{"compound": "V5Ni2Si (vanadium nickel silicide)", "space_group": "Pmm2", "method": "r2SCAN meta-GGA", "net magnetization [Bohr magnetons per atom]": 0.00}
{"compound": "Mg3TeO6", "space_group": "C2/c", "method": "r2SCAN meta-GGA", "calculated direct band gap [eV]": 3.41}
{"compound": "KHf4Nb2N9", "space_group": "P2/m", "method": "r2SCAN meta-GGA", "atomic volume [A^3/atom]": 14.0}
{"compound": "1T-HfTe2", "space_group": "P-3m1", "method": "r²SCAN+D4", "shear modulus G [GPa]": 19, "elastic modulus (E) [GPa]": 45}